formula; symmetry; method; magnitude of CQ(Bi) [MHz]; highest Bi NQR frequency [MHz]; main component Vzz of the EFG tensor at Ir [×10²¹ V/m²]; quadrupole asymmetry parameter for iridium; magnitude of CQ(Ir) [MHz]; highest Ir NQR frequency [MHz]
CaBiIrO6; P-31c; r2SCAN; 15.4; 2.43; -3.00; 0.55; 59.1; 31.0